{"formula": "LaIr2B2", "sg": "Fddd", "xc": "DFT (r2SCAN)", "atomic volume [Å3/atom]": 15.3}
{"formula": "BaNb2O6 (barium metaniobate)", "sg": "No. 147", "xc": "DFT (r2SCAN)", "magnetic moment per atom [μB/atom]": 0.00}